First-principles data

PBE+D3 predicts that a V_Al^{0} center in alpha-lithium aluminum oxide (simulation box of 28 atoms) has a net spin moment of the cell of 3 μB and a largest spin moment on one atom of 0.242 μB. PBEsol predicts that vanadium on the titanium site in BST50 [I4mm] (1/6 substitution) (remark: doubtful: the moment doesn't fit the electron count, so bands are partly filled on this k-mesh) has a net spin moment of the cell of 0.787 μB and a largest spin moment on one atom of 0.553 μB. r2SCAN gives a P_Se center in Cd3S2Se [I-4m2] (1/5 substitution) a net spin moment of the cell of 1 μB and a largest spin moment on one atom of 0.249 μB. r2SCAN gives a neutral Zn vacancy (site 1 of 2) in MgZnO2 [C2/m] (24-atom cell) a net spin moment of the cell of 2 μB and a largest spin moment on one atom of 0.230 μB.